At the rSCAN level, Rb<sub>2</sub>PdH<sub>2</sub> (space group I4/mmm) shows a hole mass (harmonic mean over directions) of 1.909 m_e.
According to OFR2, Sr<sub>7</sub>TaO<sub>8</sub> (space group I4/mmm) (distant dopant pair) (remark: doubtful: it includes the strain energy of another functional's geometry) has an interaction energy of the pair (negative for attraction) of -1.494 eV.
At the DFT (PBEsol) level, Sc<sub>5</sub>AgSe<sub>4</sub>S<sub>4</sub> (space group Imm2) (remark: doubtful: two programs disagree under PBEsol) shows a hole mass (harmonic mean over directions) of 1.212 m_e.
At the HSE06 hybrid DFT level, S<sub>Se</sub><sup>×</sup> in CdHgSSe (space group Pmn2<sub>1</sub>) (32-atom host supercell) shows a mean outward shift of the defect site's first shell of neighbours of -0.086 Å and a largest shift of a host atom of 0.095 Å.
At the LAK level, Zr<sub>Ta</sub> in TaSiC<sub>2</sub> (space group P-4m2) (1-in-8 replacement) shows a density of states within about 0.4 eV of the Fermi level of 0.222 states/eV per atom.
According to sX-LDA, tetragonal NaBH<sub>4</sub> (space group P4<sub>2</sub>/nmc) has a theoretical band gap of 6.97 eV.
At the HSE06 hybrid DFT level, Zr<sub>Ti</sub> (site 6 of 6) in Magnéli phase Ti<sub>5</sub>O<sub>9</sub> (1-in-10 replacement) shows a density of states within about 0.4 eV of the Fermi level of 0.008 states/eV per atom, a net spin moment of the cell of 4 μB and a largest spin moment on one atom of 0.700 μB.
At the r2SCAN meta-GGA level, Ag<sub>3</sub>Te (space group Pm-3m) shows a volume of 20.1 Å³ per atom.
At the optPBE-vdW level, the (11-20) surface of CsNiBr3 (space group P63/mmc) (14.8 Å film) shows a largest spin moment on one atom of 1.379 μB.
At the r2SCAN meta-GGA level, Ca<sub>2</sub>GeP<sub>2</sub> (space group Cmc2<sub>1</sub>) shows an electron effective mass of 0.31 electron masses.
At the LAK level, W<sub>Hf</sub> (next to 2 C and 1 N) in Hf<sub>4</sub>CN (space group Cmmm) (1-in-16 replacement) shows a density of states within about 0.4 eV of the Fermi level of 0.377 states/eV per atom.
At the DFT-LDA level, LaIrRhSnP(100) (space group P4/nmm) (d<sub>slab</sub> = 4.1 Å) shows a work function of 4.30 eV.
At the DFT-LDA level, Ga<sub>In</sub> (4-fold site) in CaMnIn<sub>4</sub>S<sub>8</sub> (space group R3m) (1-in-8 replacement) (remark: not the ground state) shows a density of states within about 0.4 eV of the Fermi level of 0.148 states/eV per atom, a spin polarisation near the Fermi level of 73.06 %, a net spin moment of the cell of 9.761 μB and a largest spin moment on one atom of 4.388 μB.
According to r²SCAN+rVV10, Y<sub>3</sub>Mn<sub>2</sub>Ge<sub>7</sub> (space group Cmmm) has a density of states within about 0.4 eV of the Fermi level of 0.537 states/eV per atom.
According to r²SCAN+SOC, La<sub>Ba</sub> (site 1 of 2) in BaAlGe (space group P6<sub>3</sub>/mmc) (1-in-16 replacement) has a density of states within about 0.4 eV of the Fermi level of 0.436 states/eV per atom.
According to AM05, BaCaMgAu<sub>2</sub> (space group I-4m2) has a density of states within about 0.4 eV of the Fermi level of 0.623 states/eV per atom.
According to HSE06 hybrid DFT, Sr<sub>2</sub>PdCuAs<sub>4</sub>(010) (space group Amm2) (d<sub>slab</sub> = 11.0 Å) (remark: doubtful) has a density of states within about 0.2 eV of the Fermi level of 0.415 states/eV per atom.
According to r²SCAN+rVV10, Se<sub>Pt</sub><sup>×</sup> (site 4 of 4) in Pt<sub>4</sub>SSe<sub>5</sub>Te<sub>2</sub> (space group P1) (24-atom supercell, referenced to the pure elements) has a formation energy of 1.98 eV.
According to r2SCAN meta-GGA, Pt<sub>Ni</sub> in ZrFeNi<sub>4</sub> (space group F-43m) (1-in-16 replacement) has a substitution energy of -0.67 eV.
According to r²SCAN+rVV10, As<sub>O</sub> (site 7 of 7) in Zn<sub>3</sub>Mo<sub>2</sub>O<sub>9</sub> (space group P2<sub>1</sub>/m) (1-in-18 replacement) has a net spin moment of the cell of 1 μB and a largest spin moment on one atom of 0.364 μB.
At the SevenNet-l3i5 (machine-learned potential) level, As substituting for Ge (4-fold site) in ZrCuGe2 (space group P4/nmm) (1 in 16) shows a substitution energy of -0.44 eV.
According to r2SCAN meta-GGA, Zr<sub>2</sub>Fe<sub>3</sub>Si(10-10) (space group P6<sub>3</sub>/mmc) (d<sub>slab</sub> = 4.3 Å) has a magnetic moment of 0.91 μB per atom.
At the HISS level, YScAuAg (space group F-43m) shows a theoretical band gap of 0.00 eV.
According to WC, the (111) surface of K2Po (space group Fm-3m) (9.6 Å film) has a theoretical smallest direct gap of 1.761 eV.
According to DFT-LDA, Cs<sub>2</sub>CaCd<sub>2</sub>S<sub>4</sub>(010) (space group C2/m) (d<sub>slab</sub> = 6.3 Å) (remark: doubtful: it includes the strain energy of another functional's geometry) has a surface energy of 0.65 J/m².
According to WC, Nb<sub>2</sub>VMo (space group F-43m) has a density of states within about 0.2 eV of the Fermi level of 1.211 states/eV per atom and a mean Fermi velocity of 4.892 10⁵ m/s.
According to LAK, 1T-VSe<sub>2</sub> (space group P-3m1) has a density of states within about 0.4 eV of the Fermi level of 0.511 states/eV per atom, a spin polarisation near the Fermi level of 79.85 % and a largest spin moment on one atom of 1.331 μB.
At the r2SCAN meta-GGA level, Ni<sub>8</sub>ZnSi<sub>2</sub> (space group Immm) shows a density of states within about 0.4 eV of the Fermi level of 0.779 states/eV per atom.
According to r²SCAN-L, v<sub>C</sub><sup>×</sup> (next to 6 Ta) in V<sub>2</sub>HfTa<sub>2</sub>C<sub>5</sub> (space group R3m) (40-atom supercell, referenced to the pure elements) (remark: doubtful: it includes the strain energy of another functional's geometry) has a formation energy of 0.77 eV.
At the optPBE-vdW level, Co<sub>5</sub>Pd (space group P-3m1) shows a magnetic moment of 1.44 μB per atom.
According to r²SCAN+SOC, Al<sub>Pb</sub> in CaPb<sub>4</sub>S<sub>5</sub> (space group I4/m) (1-in-12 replacement) (remark: doubtful: it includes the strain energy of another functional's geometry) has a substitution energy of -0.22 eV.
According to r2SCAN meta-GGA, Sn<sub>Al</sub> (9-fold site) in PdAl<sub>5</sub> (space group I4/mcm) (1-in-40 replacement) has a substitution energy of 0.52 eV.